Crystal  Space group  System  Method  Result
HfTi$_7$C$_2$N$_2$  Pmm2  -  rMS-RPBEl  electronic density of states near the Fermi level (within about 0.4 eV) 0.545 states/eV per atom
BaMgGa$_3$  I$\bar{4}$m2  (100) surface plane, 13.5 Å slab  HISS  theoretical E$_g$ 0.0 eV